Computed values

We ran r²SCAN on Al2ZnCu5 (space group P4/mmm, no. 123) and found that its absorption cross section per unit volume of a small sphere in water from 400 to 700 nm is 21 μm²/μm³ and its absorption cross section per unit volume of a small sphere in water from 700 to 1350 nm is 1.2 μm²/μm³.

We ran r²SCAN on PdZr6Te2 (space group P-62m, no. 189) and found that its occupation n_4d per Zr atom is 3.2, its occupied Zr 4d band centre relative to E_F is -1.87 eV, its occupation n_4d per Pd atom is 9.0, its occupied Pd 4d band centre relative to E_F is -4.25 eV, its occupation n_5s per Te atom is 1.6 and its occupied Te 5s band centre relative to E_F is -13.19 eV.

When SiP2Se6 (space group R3, no. 146) is calculated with r2SCAN+rVV10, the energy above the hull (EAH) is 12 meV atom⁻¹, the E_coh per atom is 3.32 eV/atom and the ρ is 4.28 g/cm^3.

We ran r²SCAN on Co2GdB2 (space group I4/mmm, no. 139) and found that its product of resistivity and electron mean free path along the least favourable axis is 18.6 ×10⁻¹⁶ Ω m² and its spin polarization of the current is 12 %.

We ran r²SCAN on Rb2Pd2US4 (space group C2/m) and found that its ΔE_f is -1.2 eV/atom.

When Sr2Ag3Zn4Sn (space group P-4m2) is calculated with r²SCAN, the interband part of Im ε(ω) at a photon energy of 3 eV is 6.4 and the interband part of Im ε(ω) at a photon energy of 5 eV is 4.0.

When Fe2CaI8 (space group C2/m, no. 12) is calculated with r2SCAN+U+rVV10, the occupation n_3d per Fe atom is 6.1, the DOS-weighted average of E − E_VBM over occupied Fe 3d states is -5.44 eV, the occupation n_5p per I atom is 5.4 and the DOS-weighted average of E − E_VBM over occupied I 5p states is -1.43 eV.

When Sn2In6Au (space group P-62m, no. 189) is calculated with r²SCAN, the electronic density of states at the Fermi level N(E_F) is 0.40 per eV per atom.